Simulation summary

Within r²SCAN+rVV10, MoCl5 adsorbed on a full inhibitor layer of butanoic acid (bound by nPrCOOH + OH* → C4H7O2* + H2O; 3.4 per nm²) on a-SiO₂ (4.1 OH/nm²) (cell footprint 1.45 nm²) (remark: not checked against measurements; one patch of a glass that a learned potential made; the slab has a lower form) is found to have a molecular E_ads, negative for exothermic adsorption of -1.27 eV. MoO2Cl2 adsorbed on a full inhibitor layer of acetylacetone (enol) (bound by Hacac + OH* → C5H7O2* + H2O; 2.0 per nm²), less one molecule per cell, on a-TiO₂ (4.1 OH/nm²) (cell footprint 1.46 nm²) was studied in r²SCAN+rVV10 (remark: not checked against measurements; a better pose may have been missed; one patch of a glass that a learned potential made), where its molecular E_ads, negative for exothermic adsorption equals -1.12 eV. MoF6 adsorbed on a full inhibitor layer of (dimethylamino)trimethylsilane (bound by SiMe3(NMe2) + H* → SiC3H9* + C2H7N; 2.7 per nm²) on amorphous Al2O3 with 7.2 OH per nm² (1.11 nm² cell) was studied in optB88-vdW//r²SCAN+rVV10 (remark: not checked against measurements; one patch of a glass that a learned potential made; the slab has a lower form), where its molecular E_ads, negative for exothermic adsorption equals -0.63 eV. Mo(C6H6)2 adsorbed on a full inhibitor layer of butanethiol (bound by BuSH → C4H9S* + ½ H2; 5.9 per nm²), less one molecule per cell, on bare Mo(110) (1.54 nm² cell) was studied in rev-vdW-DF2//r²SCAN+rVV10 (remark: not checked against measurements; a structure isn't fully relaxed), where its molecular E_ads, negative for exothermic adsorption equals -0.53 eV. Mo(CO)6 adsorbed on amorphous Si₃N₄ with surface densities of 4.3 NH₂ and 4.3 NH per nm² (cell footprint 1.16 nm²) was studied in r²SCAN+rVV10 (remark: not checked against measurements; one patch of a glass that a learned potential made; the slab has a lower form), where its molecular E_ads, negative for exothermic adsorption equals -0.55 eV. TaCl5 adsorbed on a full inhibitor layer of aniline (bound by aniline → C6H6N* + ½ H2; 2.0 per nm²) on bare W(110) (1.48 nm² cell) was studied in rev-vdW-DF2//r²SCAN+rVV10 (remark: not checked against measurements; the inhibitors move aside, over an unknown barrier), where its molecular E_ads, negative for exothermic adsorption equals -2.37 eV. Within r²SCAN+rVV10, tetraisopropoxohafnium adsorbed on a full inhibitor layer of aniline (bound by aniline → C6H6N* + ½ H2; 1.9 per nm²) on clean ruthenium (0001) surface (cell footprint 1.57 nm²) (remark: not checked against measurements) is found to have a molecular E_ads, negative for exothermic adsorption of -2.11 eV. Within r²SCAN+rVV10, tricarbonyl(trimethylenemethane)ruthenium adsorbed on a full inhibitor layer of benzotriazole (bound by benzotriazole → C6H4N3* + ½ H2; 5.0 per nm²) on clean TiN(100) (cell footprint 1.78 nm²) (remark: not checked against measurements) is found to have a molecular E_ads, negative for exothermic adsorption of -0.40 eV. Dichlorobis(cyclopentadienyl)hafnium adsorbed on a full inhibitor layer of aniline (bound by aniline + OH* → C6H6N* + H2O; 4.2 per nm²) on amorphous HfO2 with 6.7 OH per nm² (1.19 nm² cell) was studied in HSE06-D3(BJ)//r²SCAN+rVV10 (remark: not checked against measurements; one patch of a glass that a learned potential made), where its molecular E_ads, negative for exothermic adsorption equals -0.79 eV. MoCl5 adsorbed on a full inhibitor layer of butanethiol (bound by BuSH + OH* → C4H9S* + H2O; 5.6 per nm²) on Cu₂O(100) with 5.6 bridging OH/nm² (model of native copper oxide) (cell footprint 1.43 nm²) was studied in r²SCAN+rVV10 (remark: not checked against measurements; the adsorbed precursor is ionized, so this holds only at about one per cell), where its molecular E_ads, negative for exothermic adsorption equals -0.96 eV. Within HSE06-D3(BJ)//r²SCAN+rVV10, MoO2Cl2 adsorbed on a full inhibitor layer of butanethiol (bound by BuSH + OH* → C4H9S* + H2O; 4.1 per nm²), less one molecule per cell, on model native oxide of Mo: a-MoO₃, 4.1 OH nm⁻² (cell footprint 1.46 nm²) (remark: not checked against measurements; one patch of a glass that a learned potential made) is found to have a molecular E_ads, negative for exothermic adsorption of -1.04 eV. Within HSE06-D3(BJ)//r²SCAN+rVV10, butylphosphonic acid adsorbed on wurtzite CoO(0001) with 5.7 bridging OH per nm² (a model of cobalt's native oxide) (1.40 nm² cell) (remark: not checked against measurements) is found to have a molecular E_ads, negative for exothermic adsorption of -2.17 eV.